4H-SiC [P63mc], Ca substitutional on Si (CaSi), 4H polytype, quasicubic silicon site, -2 charge state, defect density 1 × 10²⁰ cm⁻³, without phonon-electron scattering by HSE06 (partly with r²SCAN force constants) + T-matrix and Boltzmann transport (remark: the same calculation in r2SCAN missed its lab check on dopants that give free carriers; the defect's scattering is probably a little low; from a small supercell, whose images affect the defect strongly) -> lattice thermal conductivity perpendicular to the c axis at 300 K 202 W/mK, lattice thermal conductivity along the c axis at 300 K 172 W/mK
wurtzite AlN, As substitutional on Al (AsAl), 1E20 defects/cc, defect charge +2, free-carrier scattering off by r²SCAN + T-matrix and Boltzmann transport (remark: this method missed its lab check on dopants that give free carriers; the defect's scattering is probably a little low) -> lattice thermal conductivity perpendicular to the c axis at 300 K 183 W/mK, lattice thermal conductivity along the c axis at 300 K 175 W/mK
C [Fd-3m], substitutional Na dopant (NaC), charge state +1, 2 unpaired electrons, free-carrier scattering neglected, defect concentration 1 × 10²⁰ cm⁻³ by HSE06 (partly with r²SCAN force constants) + T-matrix and Boltzmann transport (remark: the same calculation in r2SCAN missed its lab check on dopants that give free carriers; leaves out scattering by the defect's spin or reorientation; rough, as its spin state depends on the k-points) -> lattice thermal conductivity κ_L at 300 K for a boundary mean free path of 20 nm 62.4 W/mK, lattice thermal conductivity κ_L at 300 K for a boundary mean free path of 100 nm 167 W/mK, lattice thermal conductivity κ_L at 300 K for a boundary mean free path of 1000 nm 327 W/mK
alpha-GaN, nitrogen monovacancy (V_N), 1E20 defects/cc, defect charge +3, free-carrier scattering off by HSE06 (partly with r²SCAN force constants) + T-matrix and Boltzmann transport (remark: the same calculation in r2SCAN missed its lab check on dopants that give free carriers; the defect's scattering is probably a little low; a lower structure may have been missed; this charge state may not be the stable one) -> lattice thermal conductivity perpendicular to the c axis at 300 K 98.2 W/mK, lattice thermal conductivity along the c axis at 300 K 92.8 W/mK
ZnInGaO4 [R3m], Sb substitutional on In (SbIn), ordered structure, charge state +2, phonon-carrier scattering neglected, defect concentration 1×10²⁰ cm⁻³, directionally averaged by r²SCAN + T-matrix and Boltzmann transport (remark: this method missed its lab check on dopants that give free carriers; the defect's scattering is probably a little low; the real, disordered material conducts heat much less well) -> lattice thermal conductivity κ_L at 300 K for a boundary mean free path of 20 nm 5.28 W/mK, lattice thermal conductivity κ_L at 300 K for a boundary mean free path of 100 nm 9.29 W/mK, lattice thermal conductivity κ_L at 300 K for a boundary mean free path of 1000 nm 15.8 W/mK